Calculated properties

We ran transition-state theory on optB88-vdW//r2SCAN+rVV10 on RuO4 adsorbed on a full inhibitor layer of diethyl sulfide (bound by Et2S → C2H5S* + C2H5*; 2.2 per nm²) on TiN (100), bare (slab cell with a surface area of 1.78 nm²) (remark: not checked against measurements; its electronic state is in doubt; with estimated vibrations) and found that its Arrhenius desorption activation energy of the intact molecule at 250 °C is 4.91 eV, its log10 of the first-order rate constant for molecular desorption in s⁻¹ at 150 °C is -40.7, its log10 of the first-order rate constant for molecular desorption in s⁻¹ at 250 °C is -29.5 and its log10 of the first-order rate constant for molecular desorption in s⁻¹ at 350 °C is -21.9.
We ran optB88-vdW//r2SCAN+rVV10 on tetrakis(dimethylamido)hafnium adsorbed on pristine Ru(10-10) (slab cell with a surface area of 0.92 nm²) (remark: not checked against measurements; crowded by its periodic images; its electronic state is in doubt; r2SCAN+rVV10's magnetism here may be an artefact) and found that its adsorption energy of the intact molecule, negative when bound is -4.13 eV.
When the reaction Ru(tmm)(CO)3 → Ru(tmm)(CO)2* + CO (Ru(tmm)(CO)3 = tricarbonyl(trimethylenemethane)ruthenium) at a full inhibitor layer of aniline (bound by aniline → aniline*; 3.3 per nm²), less one molecule per cell, on amorphous HfO2 with 6.7 F per nm² (1.19 nm² cell, gas at 10 Pa) is calculated with transition-state theory on HSE06-D3(BJ)//r2SCAN+rVV10 (remark: not checked against measurements; one patch of a glass that a learned potential made; the slab has a lower form; with estimated vibrations), the log10 of the site-normalised net rate (s⁻¹) at 150 °C, parallel reactions not considered is -15.7, the log10 of the site-normalised net rate (s⁻¹) at 250 °C, parallel reactions not considered is -12.9 and the log10 of the site-normalised net rate (s⁻¹) at 350 °C, parallel reactions not considered is -10.9.
We ran transition-state theory on HSE06-D3(BJ)//r2SCAN+rVV10 on the reaction [C7H5O2]* + HfCl4 → Cl* + [C7H5O2]HfCl3 at a full inhibitor layer of benzoic acid (bound by PhCOOH + OH* → C7H5O2* + H2O; 3.4 per nm²) on a-SiO2 with an OH site density of 4.1 sites/nm² (1.45 nm² supercell, gas pressure 10 Pa) (remark: not checked against measurements; an unconfirmed saddle; one patch of a glass that a learned potential made; the slab has a lower form; with estimated vibrations) and found that its log10 of the site-normalised net rate (s⁻¹) at 150 °C, parallel reactions not considered is -3.8, its log10 of the site-normalised net rate (s⁻¹) at 250 °C, parallel reactions not considered is -3.3 and its log10 of the site-normalised net rate (s⁻¹) at 350 °C, parallel reactions not considered is -2.9.
When the reaction C4H9S* → C4H9* + S* at a full inhibitor layer of butanethiol (bound by BuSH → C4H9S* + ½ H2; 5.0 per nm²) on Mo(110)-(2×1)-O (0.5 ML, threefold hollow sites) (slab cell with a surface area of 1.82 nm²) is calculated with r2SCAN+rVV10 (remark: this method missed its lab check on layers' densities and losses; the products may lie far above their lowest places), the ΔE_rxn (adsorbed products) is 0.31 eV.
When the reaction [C2H3O2]* + HfCp2Me2 → Me* + [C2H3O2]Hf(C5H5)2Me* (HfCp2Me2 = bis(cyclopentadienyl)dimethylhafnium) at a full inhibitor layer of acetic acid (bound by AcOH → C2H3O2* + ½ H2; 6.7 per nm²) on pristine Cu(111) (1.48 nm² supercell, gas pressure 10 Pa) is calculated with transition-state theory on optB88-vdW//r2SCAN+rVV10 (remark: not checked against measurements; with estimated vibrations), the k_B T² d ln k/dT for the reaction from the adsorbed state at 250 °C is 1.84 eV, the log10 of the first-order rate constant for reaction of the adsorbed species, in s⁻¹, at 250 °C is -5.7 and the decadic logarithm of the reaction probability per incident molecule at 250 °C is -18.9.
We ran r2SCAN+rVV10 on the reaction [C4H9O3P]H* + MoO2Cl2 → [C4H9O3P]MoO2Cl* + HCl at a full inhibitor layer of butylphosphonic acid (bound by BuPO3H2 → PC4H10O3* + ½ H2; 4.8 per nm²) on pristine Pt(111) (slab cell with a surface area of 1.67 nm²) and found that its net Bader charge of the reacting H atom at the TS is 0.40 e, its net Bader charge of the reacting Mo atom at the TS is 2.60 e and its net Bader charge of the reacting Cl atom at the TS is -0.37 e.
When the reaction [C4H9S]* + Mo(NMe2)4 → NMe2* + [C4H9S]Mo(NMe2)3 (Mo(NMe2)4 = tetrakis(dimethylamido)molybdenum) at a full inhibitor layer of butanethiol (bound by BuSH → C4H9S* + ½ H2; 6.1 per nm²), less one molecule per cell, on pristine W(110) (1.48 nm² supercell, gas pressure 10 Pa) is calculated with transition-state theory on rev-vdW-DF2//r2SCAN+rVV10 (remark: not checked against measurements; from a constrained structure, not a true saddle; the final products' energy is unknown; the reference layer relaxed to a lower form; with estimated vibrations), the log10 of the site-normalised net rate (s⁻¹) at 150 °C, parallel reactions not considered is -70.3, the log10 of the site-normalised net rate (s⁻¹) at 250 °C, parallel reactions not considered is -58.1 and the log10 of the site-normalised net rate (s⁻¹) at 350 °C, parallel reactions not considered is -49.7.
We ran transition-state theory on rev-vdW-DF2//r2SCAN+rVV10 on the reaction Co(CO)2* + H2 → CoH(CO)2* + H* (with that H on an atom that held the fragment) on a-Al2O3 (7.2 OH/nm²) bearing O-Co(CO)2* formed by O-H* + CpCo(CO)2 → O-Co(CO)2* + CpH (1.11 nm² supercell, gas pressure 10 Pa) (remark: not checked against measurements; one patch of a glass that a learned potential made; the product can fall back, so it assumes a further step that takes 1 s; the slab has a lower form; with estimated vibrations) and found that its log10 of the site-normalised net rate (s⁻¹) at 150 °C, parallel reactions not considered is -16.5, its log10 of the site-normalised net rate (s⁻¹) at 250 °C, parallel reactions not considered is -15.6, its log10 of the site-normalised net rate (s⁻¹) at 350 °C, parallel reactions not considered is -15.0 and its log10 of the site-normalised net rate (s⁻¹) at 450 °C, parallel reactions not considered is -14.6.
When the reaction Ru(tmm)(CO)3 → Ru(tmm)(CO)2* + CO (Ru(tmm)(CO)3 = tricarbonyl(trimethylenemethane)ruthenium) at a full inhibitor layer of butanethiol (bound by BuSH + OH* → C4H9S* + H2O; 5.8 per nm²) on hydroxylated (0001) surface of hexagonal La2O3 with 10.0 OH groups per nm² (slab cell with a surface area of 1.20 nm²) is calculated with HSE06-D3(BJ)//r2SCAN+rVV10 (remark: not checked against measurements; from a constrained structure, not a true saddle; the slab has a lower form; the surface has many forms, and lower ones may exist), the ΔE‡ relative to the separated reactants is 7.96 eV, the energy barrier with respect to the adsorbed state is 8.28 eV and the shift of the transition-state energy by the inhibitor, inhibited less uninhibited surface, each at its best site is 7.30 eV.